Calculated properties

Ag2Se4SiZn [I-4], Se 3d5/2 / HSE06 / binding energy from the valence band top 52.86 eV
InAl3Sb4 [P-43m], Sb 3d core level, reference: antimony, in space group 166 / r²SCAN / binding energy from the valence band top 527.38 eV / binding energy shift -0.82 eV / initial state part of the shift -1.31 eV / screening part of the shift 0.49 eV
perovskite CrO3Sc, Cr 2p, reference: chromium, in space group 229 / r²SCAN / binding energy from the valence band top 574.99 eV / binding energy shift 0.73 eV / initial state part of the shift -1.34 eV / screening part of the shift 2.08 eV
AlS5ScSr2 [Cmc21], S 2p3/2 / HSE06 / binding energy from the valence band top 159.65 eV
ZrSnO3 [R-3], O 1s core level / HSE06 / binding energy from the valence band top 528.54 eV
foordite (Nb2O6Sn), Nb 3d5/2 / HSE06 / binding energy from the valence band top 204.58 eV
gamma-O7Si2Y2 [P21/c], Y 3d, reference: yttrium, in space group 194 / r²SCAN / binding energy from the valence band top 155.30 eV / binding energy shift -0.50 eV / initial state part of the shift -3.30 eV / screening part of the shift 2.80 eV
hawleyite (CdS), S 2p3/2 / HSE06 / binding energy from the valence band top 159.93 eV
Li2SrGeS4 [I-42m], Sr 3d5/2 core level / HSE06 / binding energy from the valence band top 131.43 eV
T-NbO4Y, Nb 3d5/2 / HSE06 / binding energy from the valence band top 202.77 eV
Ba7O24SrTi8 [I4mm], Ti 2p3/2 / HSE06 / binding energy from the valence band top 455.54 eV
CaAl2Si2-type As2BaMg2 [P-3m1], Ba 3d5/2 / HSE06 / binding energy from the valence band top 775.28 eV
O5V2 [C2/m], O 1s / HSE06 / binding energy from the valence band top 526.59 eV
BGaO4Sr [Pccn], Ga 2p, reference: gallium, in space group 64 / r²SCAN / binding energy from the valence band top 1115.43 eV / binding energy shift -0.97 eV / initial state part of the shift -3.49 eV / screening part of the shift 2.52 eV
Ba3O5Si [I4/mcm], O 1s / HSE06 / binding energy from the valence band top 527.26 eV
thoreaulite (O6SnTa2), O 1s / HSE06 / binding energy from the valence band top 528.32 eV
MgV2O5 [Cmcm], O 1s core level / r²SCAN+U / binding energy from the valence band top 529.79 eV
O8Sr2Ti3 [C2/m], Ti 2p, reference: titanium, in space group 194 / r²SCAN / binding energy from the valence band top 455.23 eV / binding energy shift 1.43 eV / initial state part of the shift -0.52 eV / screening part of the shift 1.95 eV
Ag2Se [Pnma], Ag 3d, reference: silver, in space group 225 / r²SCAN / binding energy from the valence band top 367.98 eV / binding energy shift -0.32 eV / initial state part of the shift -0.83 eV / screening part of the shift 0.52 eV
β-Lu2O7Si2, O 1s / HSE06 / binding energy from the valence band top 527.14 eV
HKNO2P [R-3], K 2p, reference: potassium, in space group 229 / r²SCAN / binding energy from the valence band top 291.02 eV / binding energy shift -3.58 eV / initial state part of the shift -5.42 eV / screening part of the shift 1.84 eV
hexagonal GaInO3 [P63/mmc], Ga 2p, reference: gallium, in space group 64 / r²SCAN / binding energy from the valence band top 1115.40 eV / binding energy shift -1.00 eV / initial state part of the shift -3.11 eV / screening part of the shift 2.11 eV
SrNb2V2O11 [Cm], O 1s core level, reference: IrO2, in space group 136 / r²SCAN / binding energy from the valence band top 527.84 eV / binding energy shift -2.16 eV / initial state part of the shift -3.34 eV / screening part of the shift 1.18 eV
ZrCuSiAs-type AsLaOZn, O 1s, reference: IrO2, in space group 136 / r²SCAN / binding energy from the valence band top 529.29 eV / binding energy shift -0.71 eV / initial state part of the shift -1.67 eV / screening part of the shift 0.97 eV